Simulation summary

MgPb3S2Se2(10-10) surface (#166), slab thickness = 5.9 Å / DFT-r2SCAN / electron affinity χ: 3.87 eV
YB6 (#221), Ru_Y, 1 out of 8 / DFT-r2SCAN / near-Fermi-level density of states (DOS, window half-width ≈ 0.4 eV): 0.112 states/eV per atom
CaIrNiP2 (I-4m2) / DFT-r2SCAN / unit-cell parameter a: 3.971 Å / unit-cell parameter c: 9.554 Å / density ρ: 7.781 g cm⁻³ / mean nearest-neighbor separation: 2.461 Å / shortest interatomic distance: 2.296 Å
Ga5AlP5As (#1) / DFT-HSE06 / theoretical widest gap in the density of states around E_F: 1.253 eV / theoretical occupied-unoccupied gap: 1.253 eV
NiRh2S4 (#141), Co_Ni, 1 out of 4 / MS-PBEl / near-Fermi-level density of states (DOS, window half-width ≈ 0.4 eV): 0.556 states/eV per atom
WMoGeSi3 (#123), neutral V_Si (next to 1 Ge, 4 Mo, 4 Si and 1 W), 48-atom simulation cell / DFT-HSE06 / near-Fermi-level density of states (DOS, window half-width ≈ 0.4 eV): 0.205 states/eV per atom
Ti3CrN4 (#166), neutral V_Ti (site 2 of 2), 32-atom supercell, referenced to the pure elements / DFT-r2SCAN (remark: doubtful) / formation energy E_f: 3.36 eV
RuCuO4 (P21/c) / MS-PBEl (remark: doubtful: it includes the strain energy of another functional's geometry) / heat of formation: -0.60 eV per atom
K2BaTa3O9 (#164), neutral Ba_i, 30-atom simulation cell / DFT-r2SCAN / largest atomic shift in the host crystal: 2.750 Å
CsRbH2Cl4 (#97) / r²SCAN50 / volume: 28.0 A^3/atom
La4Zn3Ga (R-3m), (11-20) surface, 10.4 Å film / DFT-PBEsol / E_surf: 0.87 J/m^2
Fe3Co3Ni2 (#166) / BEEF-vdW / near-Fermi-level density of states (DOS, window half-width ≈ 0.4 eV): 1.144 states/eV per atom / spin polarisation of the electronic states near the Fermi level: -62.45 % / highest spin magnetic moment among all atomic sites: 2.564 Bohr magnetons
VPd12Ag3 (#123), neutral v_Ag (site 2 of 2), 32-atom supercell, referenced to the pure elements / SevenNet-0 (machine-learned potential) / formation energy E_f: 1.16 eV
TiWN(110) surface (#109), slab thickness = 6.0 Å / DFT-r2SCAN / near-Fermi-level density of states (DOS, window half-width ≈ 0.2 eV): 0.759 states/eV per atom
ilmenite-type ZnGeO3(10-11) surface (#148), slab thickness = 16.5 Å / DFT (LDA) / ionization potential (IP): 7.06 eV
MoSi2C3 (#186), neutral C_Si (site 1 of 2), 48-atom supercell, referenced to the pure elements / optB88-vdW (remark: doubtful: it includes the strain energy of another functional's geometry) / formation energy E_f: 3.50 eV
Pb4SnTe5(100) surface (#139), slab thickness = 9.1 Å / MACE-MPA-0 (machine-learned potential) / E_surf: 0.19 J/m^2
Cu2Sb-type MnAlGe, Ni_Al, 1 out of 8 / DFT (LDA) (remark: doubtful: it includes the strain energy of another functional's geometry) / substitutional energy: 0.36 eV
Cd2ZnSSe2(11-20) surface (#156), slab thickness = 6.2 Å / DFT-HSE06 / theoretical energy band gap: 2.62 eV
Y2ZnGa3(11-20) surface (#156), slab thickness = 8.7 Å / DFT-HSE06 / E_vac − E_F: 4.06 eV
Al7BSb8 (#44) / DFT-HSE06 / mean nearest-neighbour (NN) distance of boron for a coordination number of 4: 2.389 Å
TaMoN2(11-20) surface (#187), slab thickness = 5.7 Å / r²SCAN+SOC / E_surf: 2.52 J/m^2
SrPbGe (#62) / MACE-MPA-0 (machine-learned potential) / heat of formation: -0.37 eV per atom
Ta3Si5C8 (#156) / N12-SX / near-Fermi-level density of states (DOS, window half-width ≈ 0.4 eV): 0.213 states/eV per atom
ScPt3Ga3(10-11) surface (#148), slab thickness = 11.0 Å / DFT (LDA) / near-Fermi-level density of states (DOS, window half-width ≈ 0.2 eV): 0.392 states/eV per atom
ZrTiAg (#107) / HSE12+SOC / theoretical energy band gap: 0.00 eV
Ta12Cr(10-11) surface (#166), slab thickness = 4.6 Å / PBEsol+DMFT / largest long-lived d-shell local moment in the paramagnetic state: 0.193 Bohr magnetons / largest equal-time local magnetic moment of any d shell: 1.915 Bohr magnetons / quasiparticle mass enhancement: 1.017
K3LaBr6(11-20) surface (#148), slab thickness = 8.2 Å / rev-vdW-DF2 (remark: doubtful: it includes the strain energy of another functional's geometry) / E_surf: 0.20 J/m^2
Hf3ZrO8 (I-42m) / revTPSS / theoretical energy band gap: 4.56 eV
In5Sn (#155), neutral V_In (next to 9 In and 3 Sn), 24-atom simulation cell / DFT-r2SCAN (remark: doubtful) / near-Fermi-level density of states (DOS, window half-width ≈ 0.4 eV): 0.449 states/eV per atom
Ti2MoFe (#123) / EAM (force field) / second-order elastic constant C44: 91.72 GPa / ν (Hill average): 0.308 / aggregate compressional wave velocity V_P: 5.958 km/s / v_t (polycrystal): 3.139 km/s / Θ_D (elastic): 420.4 K
Ti2Mo3Si4 (#14), Al_Si (next to 4 Mo, 1 Si and 4 Ti), 1 out of 16 / DFT-r2SCAN / substitutional energy: 0.62 eV